Calculated properties

formula; space group; functional; remark; highest phonon wavenumber at q = 0 (without LO–TO splitting) [cm-1]
Os₂Ca₂Ge₂C; C2/m, No. 12; DFT-PBEsol; "doubtful: two programs disagree under PBEsol; without LO-TO splitting"; 946